Calculated properties

Rb$_2$LiVS$_4$ (010) surface (Fddd, No. 70), 6.5 Å thick film
functional: LDA
electron affinity: 3.24 eV

Cd$_2$SnGeAs$_4$ (100) surface (I$\bar{4}$, No. 82), 15.1 Å thick film
functional: HSE06
electron affinity: 3.84 eV

PbHfO3 (R-3), (11-20) surface, 11.0 Å film
functional: HSE06
electron affinity: 2.12 eV

BiAlO$_3$, (100) slab, roughly 8 angstroms thick, using the ordered phase's crystallographic axes, outermost bismuth atoms replaced by lanthanum
functional: r2SCAN
electron affinity: 2.55 eV

In$_2$HfCl$_2$Br$_4$ (001) surface (C2/m, No. 12), 17.9 Å thick film
functional: HSE06
electron affinity: 3.24 eV

UPb$_2$TeO$_8$ (001) surface (P2$_1$/c, No. 14), 4.0 Å thick film
functional: HISS
electron affinity: 2.64 eV

SrPtH4 (Immm), (001) surface, 10.5 Å film
functional: PBEsol
electron affinity: 4.18 eV

Li$_3$Tl$_2$Br$_5$ (010) surface (C2/m, No. 12), 4.2 Å thick film
functional: GAM
electron affinity: 2.53 eV

La$_2$CoAlO$_6$ (11$\bar{2}$0) surface (R$\bar{3}$, No. 148), 8.0 Å thick film
functional: HISS
electron affinity: 3.57 eV

AgCuF$_3$ (100) surface (Pnma, No. 62), 5.5 Å thick film
functional: HSE06
remark: doubtful
electron affinity: 4.56 eV

SbTeBr (P3m1), sheet, 2 layers
functional: r²SCAN+D3(BJ)
remark: doubtful
electron affinity: 5.73 eV

K$_5$AuI$_4$ (100) surface (I4/mmm, No. 139), 9.8 Å thick film
functional: HSEsol
electron affinity: 1.95 eV